Q: What does r²SCAN+D4 give for UO2(SeO3) (C2/c)?
A: The calculated minimum direct band gap is 0.57 eV.

Task: estimate the r²SCAN+rVV10 result for TlSbSe2 (C2/m, no. 12).
Answer: calculated minimum direct band gap 0.92 eV
In the lab, TlSbSe2 (monoclinic, P21) shows a band gap of 0.82 eV (single crystal).

Q: What does HSE06 give for Zn2Li5N3 (R3m, no. 160)?
A: The calculated minimum direct band gap is 1.99 eV.

Q: What does HSE06 give for ZrBa2Se2S2 (Pbam, no. 55)?
A: The calculated minimum direct band gap is 2.20 eV and the calculated band gap with SOC is 2.15 eV.

Task: estimate the HSE06 result for Nb3Ti8SbO26 (P1, no. 1).
Answer: calculated minimum direct band gap 3.68 eV

Task: estimate the HSE06 result for Zn3SrO4 (Cmc21, no. 36).
Answer: calculated minimum direct band gap 3.03 eV and calculated band gap with SOC 3.03 eV

Task: estimate the HSE06 result for Nb4O11 (P1, no. 1).
Answer: calculated minimum direct band gap 3.21 eV and calculated band gap with SOC 3.21 eV

Task: estimate the HSE06 result for Sr2Sb2O7 weberite.
Answer: calculated minimum direct band gap 3.67 eV and calculated band gap with SOC 3.34 eV
In experiments on Sr2Sb2O7 (Imma), the band gap is 4.0 eV (weberite).

Q: What does HSE06 give for CaLaAlHfO6 (Pc)?
A: The calculated minimum direct band gap is 6.44 eV.

Q: What does HSE06 give for Ruddlesden-Popper SnBa2O4 (I4/mmm, no. 139)?
A: The calculated minimum direct band gap is 4.71 eV and the calculated band gap with SOC is 4.36 eV.

Task: estimate the r²SCAN+U+rVV10 result for CuSeO4 (P-1, no. 2).
Answer: calculated minimum direct band gap 2.49 eV

Task: estimate the HSE06 result for TiIn2O5 (Pnma, no. 62).
Answer: calculated minimum direct band gap 3.36 eV

Q: What does HSE06 give for Li5NbO5 (C2/m)?
A: The calculated minimum direct band gap is 4.77 eV and the calculated band gap with SOC is 4.63 eV.

Task: estimate the HSE06 result for TcDyNa2O6 (P21/c, no. 14) (remark: 4f levels left out).
Answer: calculated minimum direct band gap 2.27 eV

Task: estimate the HSE06 result for Sc2BaTe4 (Pnma, no. 62).
Answer: calculated minimum direct band gap 1.10 eV and calculated band gap with SOC 0.84 eV

Q: What does HSE06 give for H6O12N4 (P-1, no. 2)?
A: The calculated minimum direct band gap is 4.40 eV.

Q: What does r²SCAN+rVV10 give for Ga3SbBr6 (P21, no. 4)?
A: The calculated minimum direct band gap is 2.71 eV.

Q: What does HSE06 give for Hg3As2Se6 (I-43m, no. 217)?
A: The calculated minimum direct band gap is 2.17 eV and the calculated band gap with SOC is 2.17 eV.

Task: estimate the HSE06 result for Ga2Al4O10 (Pnnm, no. 58).
Answer: calculated minimum direct band gap 5.70 eV and calculated band gap with SOC 5.67 eV

Task: estimate the HSE06 result for Al2InAsP2 (Cmc21, no. 36).
Answer: calculated minimum direct band gap 2.42 eV

Q: What does HSE06 give for ZnTl2O2 (Ibam, no. 72)?
A: The calculated minimum direct band gap is 1.07 eV and the calculated band gap with SOC is 0.92 eV.

Task: estimate the HSE06 result for CuMg2InW4O16 (C2).
Answer: calculated minimum direct band gap 2.87 eV, calculated band gap with SOC 2.73 eV, density 5.89 g/cc and energy above the lowest-energy combination of other phases 61 meV per atom

Q: What does HSE06 give for YBiSc2B4O12 (P1, no. 1)?
A: The calculated minimum direct band gap is 5.52 eV and the calculated band gap with SOC is 4.55 eV.

Q: What does HSE06 give for ZnAlAsS (R3m)?
A: The calculated minimum direct band gap is 2.22 eV, the calculated band gap with SOC is 2.12 eV, the density is 3.85 g/cc and the energy above the lowest-energy combination of other phases is 2 meV per atom.

Task: estimate the HSE06 result for CdSiSb2 (I-42d).
Answer: calculated minimum direct band gap 0.88 eV, calculated band gap with SOC 0.72 eV, density 5.27 g/cc and energy above the lowest-energy combination of other phases 67 meV per atom

Q: What does PBEsol give for IrLaCs3O6 (R-3c, no. 167)?
A: The calculated minimum direct band gap is 0.52 eV.

Task: estimate the HSE06 result for Sc2Pd2Se3 (R-3m, no. 166).
Answer: calculated minimum direct band gap 1.33 eV and calculated band gap with SOC 1.04 eV

Task: estimate the HSE06 result for BeMgTe2 (I-42d, no. 122).
Answer: calculated minimum direct band gap 2.89 eV and calculated band gap with SOC 2.61 eV

Task: estimate the HSE06 result for W6MgO12 (R-3, no. 148).
Answer: calculated minimum direct band gap 2.17 eV

Task: estimate the HSE06 result for Tm2SiO5 (P-1, no. 2) (remark: 4f levels left out).
Answer: calculated minimum direct band gap 6.63 eV and calculated band gap with SOC 6.39 eV

Q: What does HSE06 give for PbSbF7 (P-1, no. 2)?
A: The calculated minimum direct band gap is 5.70 eV.

Task: estimate the HSE06 result for Mo2V2O11 (C2/m, no. 12).
Answer: calculated minimum direct band gap 2.19 eV and calculated band gap with SOC 1.79 eV